crystal, space group, functional, states at the Fermi level [per eV per atom]
Sc₆PdPt₅, Cmmm, r2SCAN meta-GGA, 0.55